Computed values

| crystal | system | method | remark | result |
|---|---|---|---|---|
| HfS2 monolayer on a polar CuInP2Se6 monolayer | √3×√3 on 1×1 cells, rotated by 30°, the polar layer strained to fit, the polar layer's dipole towards HfS2, which lies on its side with the Cu | rev-vdW-DF2 | not checked against measurements; rough, as the gap is nearly or fully closed; sensitive to the choice of valence shells | energy per unit area required to separate the layers 19.60 meV/Å²; vdW gap d_vdW (atomic plane to atomic plane) 3.090 Å |
| bilayer of GaSe-type Ga2SSe (S-Ga-Ga-Se from the bottom) on HfS2 sliding from AbC AbbA to AbC BccB stacking | sites lettered from the bottom, anions in capitals, strained to a common lattice | LDA | not checked against measurements; the LDA lacks long-range dispersion | interlayer binding energy (in AbC AbbA stacking) 10.66 meV/Å² |
| a 3-layer stack of α-In2Se3-type In2S3 (fourfold side down) in AbBcA BcCaB CaAbC stacking | sites lettered from the bottom, anions in capitals | r2SCAN+rVV10 | not checked against measurements; rough, as the gap is nearly or fully closed | interlayer binding energy per interface 16.71 meV/Å²; dipole potential step (upper vacuum relative to lower vacuum) -3476.4 mV; OOP 2D polarization (positive when pointing up) -30.781 pC/m |
| bilayer of ZrSSe (Se-Zr-S from the bottom) on GaSe sliding from AbbA BaC to AbbA CbA stacking | sites lettered from the bottom, anions in capitals, strained to a common lattice | r2SCAN+rVV10 | not checked against measurements | interlayer binding energy (in AbbA CbA stacking) 16.40 meV/Å²; energy barrier for interlayer sliding away from AbbA CbA stacking 21.03 meV per unit cell; sliding barrier per area (out of AbbA CbA stacking) 1.734 meV/Å²; interlayer sliding barrier out of the AbbA BaC stacking 8.21 meV per unit cell |
| WS2 (6 ML, layer sequence AbA BcB AbA BcB AbA BcB) | sites lettered from the bottom, anions in capitals | rev-vdW-DF2 | not checked against measurements; this method probably binds layers somewhat too strongly | interlayer binding energy per interface 22.57 meV/Å² |
| antiparallel bilayer of GaSe-type InS on ZrSe2 sliding from AbC AccA to AbC BaaB stacking | sites lettered from the bottom, anions in capitals, strained to a common lattice | rev-vdW-DF2 | not checked against measurements; sensitive to the choice of valence shells | interlayer binding energy (in AbC AccA stacking) 17.49 meV/Å²; sliding energy barrier per cell from AbC AccA stacking 22.14 meV per unit cell; area-normalised sliding barrier out of AbC AccA stacking 1.750 meV/Å²; sliding energy barrier per cell from AbC BaaB stacking 8.87 meV per unit cell; ideal interlayer shear strength for sliding from AbC AccA stacking 347 MPa |
| a 6-layer stack of BN in Ab Bc Ca Ab Bc Ab stacking | sites lettered from the bottom, anions in capitals | optB86b-vdW | not checked against measurements; this method probably binds layers somewhat too strongly | interlayer binding energy per interface 25.64 meV/Å² |
| vertical heterostructure of MoSe2, WSe2 and MoSe2 monolayers stacked AbA CaC AbA from the bottom up | sites lettered from the bottom, anions in capitals, strained to a common lattice | rev-vdW-DF2 | not checked against measurements; sensitive to the choice of valence shells | interlayer binding energy per interface 22.48 meV/Å² |
| ZrSSe-on-SnS2 bilayer, with the ZrSSe layer ordered Se-Zr-S upward, going from AbC AbC to AbC BcA stacking by sliding | sites lettered from the bottom, anions in capitals, strained to a common lattice | LDA | not checked against measurements; the LDA lacks long-range dispersion | AbC AbC stacking interlayer binding energy 13.57 meV/Å² |
| a 5-layer stack of MoS2 in AbA CaC AbA BcB CaC stacking | sites lettered from the bottom, anions in capitals | rev-vdW-DF2 | not checked against measurements; this method probably binds layers somewhat too strongly | interlayer binding energy per interface 22.66 meV/Å² |
| an antiparallel bilayer of GeI2 sliding from AbC AcB to AbC BaC stacking | sites lettered from the bottom, anions in capitals | rev-vdW-DF2 | not checked against measurements; sensitive to the choice of valence shells | energy per unit area required to separate the layers 13.64 meV/Å²; energy barrier to lateral sliding of the layers 16.97 meV per unit cell; sliding barrier per area ΔE/A 1.095 meV/Å²; ideal interlayer shear strength 230 MPa |
| bilayer of GaSe-type GaInSe2 (Se-Ga-In-Se from the bottom) on SnSe2 sliding from AbC AbbA to AbC BccB stacking | sites lettered from the bottom, anions in capitals, strained to a common lattice | LDA | not checked against measurements; the LDA lacks long-range dispersion | interlayer binding energy (in AbC AbbA stacking) 11.60 meV/Å² |
| 3-layer stack of α-In2Se3 (fourfold side down) in AbBcA CbBaC AbBcA stacking | sites lettered from the bottom, anions in capitals | optB86b-vdW | not checked against measurements; rough, as the gap is nearly or fully closed; sensitive to the choice of valence shells | interlayer binding energy per interface 20.61 meV/Å² |
| monolayer MgCl2 on monolayer HfS2 (parallel, AbC AbC → AbC BcA sliding) | sites lettered from the bottom, anions in capitals, strained to a common lattice | LDA | not checked against measurements; the LDA lacks long-range dispersion | AbC AbC stacking interlayer binding energy 8.38 meV/Å² |
| monolayer GaSe-type AlS on a polar monolayer of CuInP2S6 | √3×√3 on 1×1 cells, rotated by 30°, the polar layer strained to fit, the polar layer's dipole towards GaSe-type AlS, which lies on its side with the Cu | rev-vdW-DF2 | not checked against measurements; this method probably binds layers somewhat too strongly | energy per unit area required to separate the layers 17.85 meV/Å² |
| parallel bilayer of WSi2N4 on MoSi2N4 sliding from AbBcBbA BcCaCcB to AbBcBbA CaAbAaC stacking | sites lettered from the bottom, anions in capitals, strained to a common lattice | rev-vdW-DF2 | not checked against measurements; this method probably binds layers somewhat too strongly | interlayer binding energy (in AbBcBbA CaAbAaC stacking) 23.07 meV/Å²; sliding barrier (out of AbBcBbA CaAbAaC stacking) 11.51 meV per unit cell; sliding barrier per area (out of AbBcBbA CaAbAaC stacking) 1.573 meV/Å²; sliding barrier (out of AbBcBbA BcCaCcB stacking) 11.45 meV per unit cell |